Calculations on Mn2FeOsSi8 [#139] with RPA@PBEsol (remark: doubtful: it includes the strain energy of another functional's geometry) yield a mixing enthalpy with respect to P4/mmm MnFeSi4 and P4/mmm MnOsSi4 of 7.548 meV/atom.